{"compound": "LaPd₂Sn₂", "space_group": "#12", "system": "(100) slab, 8.4 Å film", "method": "r2SCAN+SOC", "work function [eV]": 4.11}
{"compound": "MnAu₂Zn", "space_group": "#225", "system": "(110) slab, 6.6 Å film", "method": "optPBE-vdW", "work function [eV]": 4.72}
{"compound": "Pd₂Te", "space_group": "#139", "system": "(001) slab, 8.2 Å film", "method": "HSE06", "work function [eV]": 4.46}
{"compound": "Ca₄Al₂N", "system": "(110)-cut slab, about 8 Å thick (on the ordered crystal's own axes), with Ba for the outermost Ca", "method": "PBEsol", "work function [eV]": 2.28}
{"compound": "V₄AuAlC₂", "space_group": "#187", "system": "(11-20) slab, 7.2 Å film", "method": "r2SCAN", "work function [eV]": 4.04}
{"compound": "Ca₂RhGeSn", "space_group": "#12", "system": "(010) slab, 8.8 Å film", "method": "r2SCAN+D3(BJ)", "work function [eV]": 3.36}
{"compound": "RhPt₂Zn", "space_group": "#166", "system": "(11-20) slab, 9.6 Å film", "method": "r2SCAN", "work function [eV]": 4.74}
{"compound": "Ti₄Co", "space_group": "#87", "system": "(100) slab, 3.5 Å film", "method": "PBEsol", "work function [eV]": 3.77}
{"compound": "Zr₂TiSi₂", "space_group": "#127", "system": "(100) slab, 6.8 Å film", "method": "HISS", "work function [eV]": 3.48}
{"compound": "HfPdCuSi₂", "space_group": "#119", "system": "(100) slab, 7.5 Å film", "method": "r2SCAN", "work function [eV]": 4.31}
{"compound": "Ba₃Pb₅", "space_group": "#63", "system": "(100) slab, 11.1 Å film", "method": "r2SCAN+SOC", "work function [eV]": 2.34}
{"compound": "CaMnFeGe₂", "space_group": "#119", "system": "(100) slab, 7.7 Å film", "method": "PBEsol", "work function [eV]": 3.86}
{"compound": "Au3Cu", "space_group": "R-3m", "system": "(11-20) surface, 4.3 Å film", "method": "PBEsol", "work function [eV]": 5.14}
{"compound": "MgNiIn", "space_group": "Pnma", "system": "(010) surface, 4.3 Å film", "method": "PBEsol", "remark": "doubtful", "work function [eV]": 3.83}
{"compound": "Ca₂Cu₃Zn", "space_group": "#194", "system": "(10-10) slab, 9.2 Å film", "method": "r2SCAN", "work function [eV]": 2.62}
{"compound": "Pd3In2As", "space_group": "Cmc21", "system": "(100) surface, 5.8 Å film", "method": "r2SCAN", "remark": "doubtful: the cells may differ in a second way, such as a distortion that only some of them made, so their differences needn't come from the stated change", "work function [eV]": 4.48}
{"compound": "Nb₃W", "space_group": "#166", "system": "(0001) slab, 3.7 Å film", "method": "SCAN+rVV10", "work function [eV]": 3.80}
{"compound": "La₂Sc", "system": "(110)-cut slab, about 10 Å thick, with Ag for the outermost La", "method": "vdW-DF", "work function [eV]": 3.08}
{"compound": "Co₃PtNi₃", "space_group": "#176", "system": "(0001) slab, 10.2 Å film", "method": "r2SCAN+rVV10", "work function [eV]": 5.06}
{"compound": "RhPdAs", "space_group": "P-62m", "system": "(10-10) surface, 22.3 Å film", "method": "r2SCAN+D3(BJ)", "work function [eV]": 4.67}
{"compound": "Pt₂Pd₇", "space_group": "#189", "system": "(10-10) slab, 6.6 Å film", "method": "HSE06", "work function [eV]": 5.54}
{"compound": "TiCoNiCu", "system": "(110)-cut slab, about 8 Å thick, with Al for the outermost Cu", "method": "HSE06", "work function [eV]": 4.58}
{"compound": "LaNiAu₂", "space_group": "#63", "system": "(001) slab, 15.0 Å film", "method": "HISS", "work function [eV]": 4.22}
{"compound": "Ti₂Mo₃S₁₀", "space_group": "#8", "system": "two-dimensional (2D) nanosheet, 2 layers", "method": "rVV10", "work function [eV]": 6.18}
{"compound": "HfAg", "space_group": "#129", "system": "(001) slab, 6.5 Å film", "method": "r2SCAN+SOC", "work function [eV]": 4.08}
{"compound": "PtCu₃", "space_group": "#139", "system": "(100) slab, 5.6 Å film", "method": "r2SCAN", "work function [eV]": 4.87}
{"compound": "Mg₅In₂Ga", "space_group": "#139", "system": "(100) slab, 6.7 Å film", "method": "optB88-vdW", "work function [eV]": 3.53}
{"compound": "YCuZn", "space_group": "#189", "system": "(10-10) slab, 12.2 Å film", "method": "PBEsol", "work function [eV]": 3.26}
{"compound": "L21 Co₂MnGa", "system": "(110) slab, 6.0 Å film", "method": "rSCAN", "work function [eV]": 4.83}
{"compound": "Zr₂TiNbN₄", "space_group": "#99", "system": "(110) slab, 4.4 Å film", "method": "PBEsol", "work function [eV]": 2.84}
{"compound": "CaMg3Zn", "space_group": "P21/m", "system": "(010) surface, 4.3 Å film", "method": "r2SCAN+D3(BJ)", "work function [eV]": 3.13}
{"compound": "HfNbSnS6", "space_group": "P312", "system": "sheet, 2 layers", "method": "r2SCAN+rVV10", "work function [eV]": 5.85}